Calculated properties

crystal	functional	V spin moment [μ_B]
cubic VO	LAK	2.15